DFT results

| compound | symmetry | functional | density of states at the Fermi energy including spin-orbit interaction [per eV per atom] | atomisation energy per atom including spin-orbit effects [eV atom⁻¹] |
|---|---|---|---|---|
| Ti6WRu5 | Immm | r2SCAN | 0.48 | 6.17 |